Calculated properties

[ωB97M-V//r²SCAN+rVV10] Si(111) with one H on each top Si atom, etch step (*Si)3SiH + HF(g) → (*Si)3SiF + H2(g) (HF replacing H), A = 1.15 nm² per surface cell (remark: not checked against measurements): pre-reaction adsorption energy, negative for a bound state = -0.11 eV, reaction energy from the separated reactants to the separated products = -0.94 eV, final-state energy before desorption, relative to the separated reactants = -0.98 eV, E_des(product) = 0.05 eV
[r²SCAN+rVV10] uncovered Re(0001) surface, etch step SF6(g) → 3 F (each on 1 Re) + SF3 (near the surface, with no covalent bond to it), where the SF3 is held as a cation (SF6 breaking its S-F bond), A = 1.05 nm² per surface cell (remark: not checked against measurements): pre-reaction adsorption energy, negative for a bound state = -0.32 eV, ΔE_rxn (separated reactants → product) = -2.81 eV